mBJ gives YLuSi2O7 [C2/m] a hole mass (harmonic mean over directions) of 4.059 m_e.